First-principles data

We ran LDA on GeSb2Se4 [R3m] (remark: doubtful: the gap is so narrow that the bands may be inverted) and found that its hole mass (harmonic mean over directions) is 0.148 m_e.
When EuAg2Au3 [P6/mmm] is calculated with MACE-MPA-0 (machine-learned potential), the bulk modulus is 78 GPa.
We ran PBEsol on the (010) surface plane of M'-type YTaO4 (film thickness 16.3 Å) and found that its surface energy is 0.7 J/m².
We ran PBEsol on the (101) surface of RuNiSi4 [P4/mmm] (6.3 Å film) and found that its mean distance to the nearest neighbour is 2.312 Å, its distance between the film's outermost nuclei is 4.487 Å and its shortest distance between two atoms is 2.256 Å.